Calculated properties

We ran PET-OMat-S (machine-learned potential) on monoclinic LiZr2S4 in C2/m and found that its bulk modulus K is 43 GPa.

We ran r2SCAN meta-GGA on nickel and found that its bulk modulus K is 216 GPa. Experimentally, it has a bulk modulus of 186 GPa (300 K).

When cubic GaPb3 in Fm-3m is calculated with PET-OMat-S (machine-learned potential), the bulk modulus K is 37 GPa.

We ran PW91 on germanium and found that its bulk modulus K is 59 GPa. As measured, it has a bulk modulus of 75 GPa (4-coordinated).